Computed values

D019 Mg3Sn, (0001) surface plane, 12.9 Å film by LDA (remark: doubtful: it includes the strain energy of another functional's geometry) => E_surf 0.59 J m⁻²
intermetallic RhAl3 (P4/mmm), (110) surface plane, 10.1 Å film by PBEsol => average nearest-neighbour interatomic distance 2.602 angstrom, film thickness measured between the outermost atomic centers 8.181 angstrom, min. internuclear distance 2.507 angstrom
CdHgSSe (P3m1), (11-20) surface plane, 4.2 Å film by LDA => average nearest-neighbour interatomic distance 2.453 angstrom, film thickness measured between the outermost atomic centers 2.716 angstrom, min. internuclear distance 2.417 angstrom
monoclinic CoGe (C2/m), (100) surface, 11.4 Å film by PET-OMat-S (machine-learned potential) => E_surf 1.65 J m⁻²